First-principles data

HSE06 run on Be4NaSb3 (space group R-3m) (remark: doubtful: it includes the strain energy of another functional's geometry) finished: ΔE_f = 0.07 eV per atom
HSE06 run on Y2PtAg (space group Fm-3m) finished: ΔE_f = -0.85 eV per atom